When Li2B2Se5 (space group Cmcm) is calculated with HSE06+D3, the theoretical least direct gap is 2.83 eV, the density is 3.73 g/cm³ and the energy above competing phases is 90 meV/atom. When Ru4MnSr10O20 (space group No. 139) is calculated with DFT (r2SCAN), the bulk modulus is 142 GPa. We ran DFT (r2SCAN) on LiGe3SbTe5 (space group Cm) and found that its volume is 28.2 Å³ per atom. When a (0 2 1)-oriented Ag3Sb surface (space group No. 59) is calculated with DFT (r2SCAN), the surface energy is 0.61 J/m². We ran DFT (r2SCAN) on a (0 1 1)-oriented BYF surface (space group No. 23) and found that its surface energy is 0.59 J/m². We ran DFT (r2SCAN) on Al4Co5Ge (space group No. 123) and found that its density is 6.86 g/cm³, its energy above competing phases is 37 meV/atom, its cohesive energy is 4.60 eV/atom and its states at Fermi level is 0.26 per eV per atom. When a (2 1 0)-oriented B20 iron monosilicide surface is calculated with DFT (r2SCAN), the surface energy is 2.30 J/m². When TiCaGeO5 (space group No. 15) is calculated with G0W0 with the Bethe-Salpeter equation (from r²SCAN), the theoretical optical gap by G0W0 and the Bethe-Salpeter equation is 4.11 eV, the energy of the lowest direct exciton by G0W0 and the Bethe-Salpeter equation is 4.16 eV and the theoretical binding energy of the exciton that the optical gap counts is 0.90 eV. When AlSc2 (space group No. 194) is calculated with DFT (r2SCAN), the largest atomic moment is 0.31 μB, the magnetisation is 0.14 T, the size of the spin polarisation at Fermi level is 53 % and the lead of parallel spins over the best other order is 8 meV per magnetic atom. We ran hybrid DFT (HSE06) on Zn3TeS2 (space group No. 9) and found that its magnetic moment is 0.00 μB per atom. When MnCuTeO6 (space group No. 102) is calculated with DFT (r2SCAN), the formation energy is -1.28 eV per atom. When a (1 0 2)-oriented NbFeBa4O8 surface (space group No. 14) is calculated with DFT (r2SCAN), the surface energy is 0.67 J/m².